PBE gives B2 AlRu in Pm-3m (remark: without LO-TO splitting) a highest zone-center phonon frequency of 308 cm⁻¹.

PET-MAD-S 1.6 (machine-learned potential) gives orthorhombic Cd2BeS2Se in Imm2 a formation energy of -0.89 eV per atom.

HSE03 gives a sheet of GeSb2Te4 a computed band gap of 0.88 eV.

WC predicts that tetragonal TaNbGa6 in P4/mmm (+3% isotropic strain within the (001) plane) has a density of states within about 0.2 eV of the Fermi level of 0.212 states/eV per atom.